substrate-free Hf0.5Zr0.5O2 film 2 cation layers thick, cut parallel to the (100) plane of the non-polar Pbcn crystal, pristine surface, alternating planes of hafnium and zirconium, indexed using lattice parameters 4.9, 5.7 and 5.2 Å by LDA on r2SCAN+rVV10 geometries (remark: not checked against measurements; the film left that phase as it relaxed, and what it became depends on the search) -> excess energy per surface area (mean of both faces, relative to the crystal) 1.431 J/m², energy relative to the bulk monoclinic (P21/c) phase 1519.0 meV per cation, magnitude of the difference between its faces' vacuum levels 0.00 eV
a single Ir adatom at a close-packed step of Ta(110) by transition-state theory on r2SCAN+rVV10 with PBEsol's prefactor (remark: this method missed its lab check on barriers; the program warned about an electronic state; the slab's magnetism may be an artefact) -> rate per path of descending the step by a hop (25 °C) 3.3e-20 s⁻¹, rate per path of descending the step by a hop (100 °C) 7.3e-14 s⁻¹, rate per path of descending the step by a hop (250 °C) 1.3e-06 s⁻¹, rate per path of descending the step by a hop (400 °C) 0.013 s⁻¹